{"compound": "amorphous La2Si2O7", "system": "reaction La-O + CH3OH → La-OCH3 + H-O of one molecule with one La-O bond, at one 2.64 Å bond picked as typical, with the attacked La bonded to 8 O, and the leaving O to 1 Si and 3 La at angles of 94°, 98° and 113° to the bond, in the product", "method": "r²SCAN+rVV10", "remark": "a learned potential made the glass; other bonds change too", "net atomic charge on the attacked La (Bader) [e]": 2.23, "Bader charge on the leaving O atom [e]": -1.50, "AIM charge on the oxygen atom from the reactant molecule [e]": -1.25, "Bader charge on the transferred H atom [e]": 0.67}
{"compound": "La2Hf2O7 glass", "system": "reaction La-O + HCl → La-Cl + H-O of one molecule with one La-O bond, a single representative La–O bond, 2.55 Å, whose attacked La has 8 O nearest neighbours and whose leaving O has 1 Hf and 3 La at angles of 101°, 111° and 115° to it, initial bare state", "method": "r²SCAN+rVV10", "remark": "a learned potential made the glass", "net atomic charge on the attacked La (Bader) [e]": 2.16, "Bader charge on the leaving O atom [e]": -1.36}